Within DFT-r2SCAN, Ca₂Pd₅Au₁₂ [R3̄m] is found to have a unscreened plasma energy of free electrons of 4.52 eV, a least unscreened plasma energy over polarisations of 4.06 eV, a plasmonic quality −ε1/ε2 at 633 nm of 0.29, a sunlight absorbed by an opaque piece of 39 %, a daylight through a 10 nm film of 29 % and a width of hyperbolic range of 0.00 eV.